Simulation summary

With DFT (PBEsol), we obtain for AuCd [P-6m2] a DOS within ~0.2 eV of E_F of 0.316 states/eV per atom.